Compound & Symmetry & System & Functional & low-frequency dielectric constant \\
\hline
H4TeY2 & R-3m & - & DFT (r2SCAN) & 18 \\
Ba2CuIO2 & R-3m & - & DFT (PBEsol) & 9 \\
tungsten dinitride (WN2) & P6422 & - & r2SCAN+D3(BJ) & 21 \\
LaO10Pd4Y3 & Pm & (001)-plane biaxial strain: -1.2% & DFT (r2SCAN) & 17 \\